PBEsol+DMFT run on Ca3MnNiO6 (space group R-3c), neutral manganese-on-nickel antisite defect (Mn_Ni), periodic cell with 44 atoms (remark: not the ground state) finished: maximum long-time d-shell magnetic moment in the paramagnetic phase = 4.766 Bohr magnetons, largest equal-time local magnetic moment of any d shell = 4.789 Bohr magnetons
PBEsol+DMFT run on CaRuAsF (100) (space group P4/nmm), 4.0 Å thin film finished: maximum long-time d-shell magnetic moment in the paramagnetic phase = 0.186 Bohr magnetons, largest equal-time local magnetic moment of any d shell = 1.465 Bohr magnetons
PBEsol+DMFT run on MnPd7 (space group Fm-3m), silver substituting for palladium (Ag_Pd) (next to 12 Pd), on 1 of 28 sublattice sites (remark: not the ground state) finished: maximum long-time d-shell magnetic moment in the paramagnetic phase = 4.177 Bohr magnetons, largest equal-time local magnetic moment of any d shell = 4.247 Bohr magnetons
PBEsol+DMFT run on Hf3Ir3Co3Al2In (space group Imm2) finished: maximum long-time d-shell magnetic moment in the paramagnetic phase = 0.749 Bohr magnetons, largest equal-time local magnetic moment of any d shell = 1.527 Bohr magnetons, quasiparticle mass renormalization = 2.360
PBEsol+DMFT run on CoCu6Al3 (space group P3m1) finished: maximum long-time d-shell magnetic moment in the paramagnetic phase = 0.473 Bohr magnetons, largest equal-time local magnetic moment of any d shell = 1.466 Bohr magnetons
PBEsol+DMFT run on Hf3Ti4C2N5 (space group R3m), oxygen substituting for nitrogen (O_N) (site 2 of 5), dopant: O, 20% finished: maximum long-time d-shell magnetic moment in the paramagnetic phase = 0.201 Bohr magnetons, largest equal-time local magnetic moment of any d shell = 1.498 Bohr magnetons
PBEsol+DMFT run on MnNi2Al4 (space group R-3m) finished: maximum long-time d-shell magnetic moment in the paramagnetic phase = 1.831 Bohr magnetons, largest equal-time local magnetic moment of any d shell = 2.481 Bohr magnetons
PBEsol+DMFT run on MnCoGe (space group P6_3/mmc), lead substituting for germanium (Pb_Ge), on 1 of 12 sublattice sites finished: maximum long-time d-shell magnetic moment in the paramagnetic phase = 2.848 Bohr magnetons, largest equal-time local magnetic moment of any d shell = 3.163 Bohr magnetons
PBEsol+DMFT run on AuCrTe2 (space group R-3m), (11-20) surface, 9.9 Å film finished: maximum long-time d-shell magnetic moment in the paramagnetic phase = 3.982 Bohr magnetons, largest equal-time local magnetic moment of any d shell = 4.118 Bohr magnetons
PBEsol+DMFT run on Ta5NbN3 (space group R3), neutral niobium vacancy defect (Vac_Nb), periodic cell with 36 atoms finished: maximum long-time d-shell magnetic moment in the paramagnetic phase = 0.041 Bohr magnetons, largest equal-time local magnetic moment of any d shell = 1.680 Bohr magnetons
PBEsol+DMFT run on AlB2-type chromium diboride finished: maximum long-time d-shell magnetic moment in the paramagnetic phase = 0.820 Bohr magnetons, largest equal-time local magnetic moment of any d shell = 2.036 Bohr magnetons, quasiparticle mass renormalization = 2.019
PBEsol+DMFT run on TiRu2Pt2Al3 (space group P4mm), gold substituting for ruthenium (Au_Ru) (next to 4 Al, 1 Pt, 5 Ru and 4 Ti), on 1 of 8 sublattice sites finished: maximum long-time d-shell magnetic moment in the paramagnetic phase = 0.100 Bohr magnetons, largest equal-time local magnetic moment of any d shell = 1.550 Bohr magnetons
PBEsol+DMFT run on Ba2Ti5O9 (space group P4/mmm) finished: maximum long-time d-shell magnetic moment in the paramagnetic phase = 0.251 Bohr magnetons, largest equal-time local magnetic moment of any d shell = 1.443 Bohr magnetons
PBEsol+DMFT run on Mn4FePt3 (space group Pmmm) finished: maximum long-time d-shell magnetic moment in the paramagnetic phase = 3.787 Bohr magnetons, largest equal-time local magnetic moment of any d shell = 3.910 Bohr magnetons
PBEsol+DMFT run on W4Mo3C7 (space group P-6m2), hafnium substituting for tungsten (Hf_W) (site 2 of 2), dopant: Hf, 25% finished: maximum long-time d-shell magnetic moment in the paramagnetic phase = 0.000 Bohr magnetons, largest equal-time local magnetic moment of any d shell = 1.706 Bohr magnetons
PBEsol+DMFT run on RuAl2 (space group I4/mmm) finished: maximum long-time d-shell magnetic moment in the paramagnetic phase = 0.000 Bohr magnetons, largest equal-time local magnetic moment of any d shell = 1.382 Bohr magnetons
PBEsol+DMFT run on BaFeN3 (space group P-1), neutral N vacancy (site 1 of 3), 30-atom cell finished: maximum long-time d-shell magnetic moment in the paramagnetic phase = 1.119 Bohr magnetons, largest equal-time local magnetic moment of any d shell = 2.067 Bohr magnetons
PBEsol+DMFT run on baddeleyite-type titania (space group P2_1/c), rhodium substituting for titanium (Rh_Ti), on 1 of 8 sublattice sites finished: maximum long-time d-shell magnetic moment in the paramagnetic phase = 0.802 Bohr magnetons, largest equal-time local magnetic moment of any d shell = 1.410 Bohr magnetons
PBEsol+DMFT run on LaRhGa (space group P4/nmm), (100) surface, 10.7 Å film finished: maximum long-time d-shell magnetic moment in the paramagnetic phase = 0.039 Bohr magnetons, largest equal-time local magnetic moment of any d shell = 1.206 Bohr magnetons, quasiparticle mass renormalization = 1.022
PBEsol+DMFT run on Sc2Mn2Ga2C (space group C2/m) finished: maximum long-time d-shell magnetic moment in the paramagnetic phase = 0.606 Bohr magnetons, largest equal-time local magnetic moment of any d shell = 2.082 Bohr magnetons, quasiparticle mass renormalization = 1.541
PBEsol+DMFT run on WV3SeTe7 (space group R3m) finished: maximum long-time d-shell magnetic moment in the paramagnetic phase = 0.771 Bohr magnetons, largest equal-time local magnetic moment of any d shell = 1.999 Bohr magnetons
PBEsol+DMFT run on Mn3Rh2Pt (10-10) (space group P-3m1), 3.7 Å thin film finished: maximum long-time d-shell magnetic moment in the paramagnetic phase = 4.201 Bohr magnetons, largest equal-time local magnetic moment of any d shell = 4.269 Bohr magnetons
PBEsol+DMFT run on SrCrMn2F8 (space group Cmmm), (100) surface, 10.5 Å film (remark: not the ground state) finished: maximum long-time d-shell magnetic moment in the paramagnetic phase = 4.926 Bohr magnetons, largest equal-time local magnetic moment of any d shell = 4.934 Bohr magnetons
PBEsol+DMFT run on Sc12FeAl3 (space group P4/mmm), zirconium substituting for scandium (Zr_Sc) (site 2 of 5), on 1 of 24 sublattice sites finished: maximum long-time d-shell magnetic moment in the paramagnetic phase = 1.376 Bohr magnetons, largest equal-time local magnetic moment of any d shell = 2.231 Bohr magnetons